corundum (Al2O3), P_O, charge 0, spin 1/2, about C2 symmetry, nucleus: Al with 5 O at 1.78 to 2.12 Å and 1 P at 2.12 Å, 2.12 Å from the atom with the most spin, mean of 2 alike
functional: PBEsol on HSE06 geometries
²⁷Al C_Q: -17.3 MHz
net spin within the atom's Voronoi cell: 0.006 electrons

AlN, N_Al, charge -1, spin 1/2, about Cs symmetry, nucleus: Al with 4 N at 1.85 to 1.92 Å, 2.98 Å from the atom with the most spin, mean of 2 alike
functional: hybrid DFT (HSE06)
²⁷Al C_Q: 5.91 MHz
EFG asymmetry parameter η: 0.58
net spin within the atom's Voronoi cell: 0.005 electrons
d-orbital spin population in the atom's PAW sphere: 0.002 electrons